compound; case; theory; remark; activation free energy at 25 °C (largest rise from the reactants or any earlier minimum) [kJ/mol]; log10(k_Eyring/s⁻¹) per bond at 25 °C with 1 mol/L etchant
H3PO4-promoted aqueous hydrolysis of the Si–H bond in a Si(SiH3)(OH)2-H cluster representing silicon; 3 additional explicit water molecules, 1 M etchant, associative mechanism; r²SCAN-D4/SMD//B3LYP-D4; this method missed its lab check; 73.3; 0.0